Simulation summary

| crystal | case | method | remark | result |
|---|---|---|---|---|
| perovskite cell of 4 SrTiO₃ units with 3 of its strontium atoms replaced by barium | lowest arrangement found, (111) film at 0% biaxial strain, space group Pm | r²SCAN+rVV10 | not checked against measurements; for one orientation of the dopants | normalised weight w_O at the valence band edge 0.99; proportion of the conduction band edge derived from titanium states 0.91; proportion of the conduction band edge derived from oxygen states 0.08 |
| rutile TiO2 | (100) film strained 50% of the way to the lattice of RhO2, space group Pnn2 | r²SCAN+rVV10 | not checked against measurements | normalised weight w_O at the valence band edge 0.99; proportion of the conduction band edge derived from titanium states 0.96 |
| TiO₂ (rutile) | pseudomorphic (101) layer, equibiaxial strain +2%, crystal symmetry P1 | r²SCAN+rVV10 | not checked against measurements; its symmetry isn't settled | normalised weight w_O at the valence band edge 0.95; normalised weight w_Ti at the valence band edge 0.05; proportion of the conduction band edge derived from titanium states 0.96 |
| rock-salt-structured MgO with Mg-site Be substitution (4 in 16 f.u.) | one quasi-random supercell, (111)-oriented film, +2% epitaxial strain, P1 symmetry | r²SCAN+rVV10 | not checked against measurements; for one orientation of the dopants | normalised weight w_O at the valence band edge 0.97; proportion of the conduction band edge derived from oxygen states 0.51; proportion of the conduction band edge derived from magnesium states 0.35; proportion of the conduction band edge derived from beryllium states 0.14 |
| Sr₅Ti₄O₁₃ in the Ruddlesden-Popper structure | (001) film at -3% biaxial strain, space group Ccce | r²SCAN+rVV10 | not checked against measurements | normalised weight w_O at the valence band edge 0.95; proportion of the conduction band edge derived from titanium states 0.95 |
| rutile TiO2 with 2 Al for Ti and 1 O vacancy in 16 formula units | lowest arrangement found, (101) film at +1% biaxial strain, space group P1 | r²SCAN+rVV10 | not checked against measurements; the rutile cell can't hold a distortion that may lower it; for one orientation of the dopants | normalised weight w_O at the valence band edge 0.98; proportion of the conduction band edge derived from titanium states 0.95; proportion of the conduction band edge derived from oxygen states 0.05 |
| perovskite CaTiO3 with 2 Sn for Ti in 8 formula units | one quasi-random cell, stress-free, space group P21 | r²SCAN+rVV10 | not checked against measurements | normalised weight w_O at the valence band edge 0.95; proportion of the conduction band edge derived from titanium states 0.95 |
| (110)-oriented TiO₂/SiO₂ superlattice in the rutile structure | 1 and 1 cation planes in turn, stress-free, space group Pmm2 | r²SCAN+rVV10 | not checked against measurements | normalised weight w_O at the valence band edge 0.99; proportion of the conduction band edge derived from titanium states 0.79; proportion of the conduction band edge derived from oxygen states 0.16; proportion of the conduction band edge derived from silicon states 0.05 |